DFT results

r²SCAN+rVV10 predicts that CsSe<sub>2</sub>Sm (space group #166) has a nearest-neighbour Sm–Se distance of 2.94 Å and a nearest-neighbour Cs–Se distance of 3.58 Å.
DFT (r2SCAN) gives CaPd<sub>5</sub>Si<sub>3</sub> (space group #62) a bulk resistivity times mean free path along the axis where the product is largest of 36.0 ×10⁻¹⁶ Ω m².
DFT (r2SCAN) gives ordered Mg<sub>0.75</sub>Zn<sub>0.25</sub>Rh (space group #166) a nearest-neighbour Mg–Rh distance of 2.61 Å and a nearest-neighbour Rh–Zn distance of 2.61 Å.
r²SCAN+rVV10 predicts that Sr3Pr2UP6 (space group C2/m) has a m<sub>e</sub>* along b of 6.3 m_e, an electron effective mass at 15° from the a axis of 7.6 m_e and an electron effective mass at 15° from the normal to the ab plane of 8.8 m_e.